First-principles data

compound & system & theory & remark & result \\
\hline
a-InZnO (In:Zn = 2:1) & O atom (bonded to 4 In; 3.13 Å from the defect) at an O vacancy (charge 0; the missing O was bonded to 3 In; nearest metals In at 1.3 Å, In at 1.7 Å, In at 3.4 Å, Zn at 3.5 Å and In at 3.5 Å) & HSE06 on r2SCAN geometries & such values missed their lab check; a learned potential made the glass; the structure isn't a minimum in HSE06; it may ionize in a larger cell; includes a lasting rearrangement of the glass & ¹⁷O NMR quadrupolar coupling parameter C_Q 2.78 MHz \\
a-In–Ga–Zn–O with cation ratio In:Ga:Zn = 2:1:3 & O atom (bonded to 1 In, 1 Ga and 2 Zn; 2.54 Å from the defect) at an O vacancy holding two H (charge 0; as two H on metals; the missing O was bonded to 3 In and 1 Zn; nearest metals In at 2.0 Å, Zn at 2.3 Å, In at 2.5 Å, In at 2.5 Å and Zn at 2.6 Å) & LAK on r2SCAN geometries & such values missed their lab check; a learned potential made the glass & ¹⁷O NMR quadrupolar coupling parameter C_Q 2.00 MHz \\
non-crystalline In₂O₃ & O atom (bonded to 4 In; 3.44 Å from the defect) at an O vacancy holding two H (charge 0; as two H on metals; the missing O was bonded to 3 In; nearest metals In at 2.2 Å, In at 2.3 Å, In at 2.4 Å, In at 3.2 Å and In at 3.2 Å) & LAK on r2SCAN geometries & such values missed their lab check; a learned potential made the glass & ¹⁷O NMR quadrupolar coupling parameter C_Q -2.27 MHz \\
a-GaZnO (Ga:Zn = 1:1) & O atom (bonded to 3 Ga and 1 Zn; 3.78 Å from the defect) at interstitial H (charge -1; as a hydroxyl; nearest metals Zn at 2.2 Å, Zn at 2.3 Å, Ga at 2.4 Å, Ga at 2.5 Å and Zn at 2.6 Å) & DFT-r2SCAN & such values missed their lab check; a learned potential made the glass; metals trap two of the electrons; includes a lasting rearrangement of the glass; the sign means little, as η is near 1 & ¹⁷O NMR quadrupolar coupling parameter C_Q -2.68 MHz; quadrupole asymmetry parameter η 0.97 \\
a-In–Ga–Zn–O with cation ratio In:Ga:Zn = 3:1:2 & O atom (bonded to 1 In, 1 Ga and 2 Zn; 2.91 Å from the defect) at an O vacancy (charge +2; the missing O was bonded to 2 In, 1 Ga and 1 Zn; nearest metals In at 2.0 Å, Ga at 2.1 Å, In at 2.6 Å, Zn at 2.8 Å and Zn at 3.2 Å) & LAK on r2SCAN geometries & such values missed their lab check; a learned potential made the glass; includes a lasting rearrangement of the glass & ¹⁷O NMR quadrupolar coupling parameter C_Q 3.40 MHz \\
a-In–Ga–Zn–O with cation ratio In:Ga:Zn = 3:1:1 & O atom (bonded to 3 Ga; 3.03 Å from the defect) at an O vacancy holding one H (charge -1; as H on metal; the missing O was bonded to 2 In and 2 Zn; nearest metals Zn at 1.7 Å, Zn at 1.9 Å, In at 2.4 Å, Zn at 2.5 Å and Ga at 3.2 Å) & DFT-r2SCAN & such values missed their lab check; a learned potential made the glass; it may ionize in a larger cell; metals trap two of the electrons, and in HSE06 such forms are almost never as stable as charge +1; includes a lasting rearrangement of the glass & ¹⁷O NMR quadrupolar coupling parameter C_Q 6.05 MHz; quadrupole asymmetry parameter η 0.05 \\
a-In–Ga–Zn–O with cation ratio In:Ga:Zn = 2:1:2 & O atom (bonded to 1 In and 2 Zn; 3.78 Å from the defect) at an O vacancy holding one H (charge -1; as H on metal; the missing O was bonded to 1 In, 1 Ga and 1 Zn; nearest metals Ga at 1.8 Å, Zn at 1.9 Å, Zn at 2.5 Å, In at 2.7 Å and Ga at 3.6 Å) & DFT-r2SCAN & such values missed their lab check; a learned potential made the glass; it may ionize in a larger cell; metals trap two of the electrons, and in HSE06 such forms are almost never as stable as charge +1 & ¹⁷O NMR quadrupolar coupling parameter C_Q 5.47 MHz; quadrupole asymmetry parameter η 0.42 \\
non-crystalline Ga₂O₃ & O atom (bonded to 3 Ga; 3.69 Å from the defect) at an O vacancy holding one H (charge -1; as H on metal; the missing O was bonded to 3 Ga; nearest metals Ga at 1.9 Å, Ga at 1.9 Å, Ga at 2.0 Å, Ga at 2.6 Å and Ga at 3.2 Å) & HSE06 on r2SCAN geometries & such values missed their lab check; a learned potential made the glass; metals trap two of the electrons & ¹⁷O NMR quadrupolar coupling parameter C_Q 4.99 MHz \\